First-principles data

SiO2 (amorphous, OH surface density 4.1/nm²), etch step (*O)2SiF2 + HF(g) + iPrOH(g) → (*O)SiF3 + *OH + CH3(CH(CH3)(OH))(g) (HF breaking the Si-O back bond, with iPrOH as the proton's relay; once the site has reacted with 1 HF), at the Si that starts bonded to F at 1.57, F at 1.58, O at 1.60 and O at 1.61 Å, whose 1.61 Å bond breaks, 1.45 nm² cell by rev-vdW-DF2//r²SCAN+rVV10 (remark: r2SCAN+rVV10 missed its lab check on barriers; one patch of a glass that a learned potential made; one site of one small amorphous model; the surface is metastable, as it has a lower form) => energy barrier from the adsorbed reactants to the transition state 0.65 eV, effective barrier (largest energy rise from an earlier to a later state along the pathway, including desorption) 1.06 eV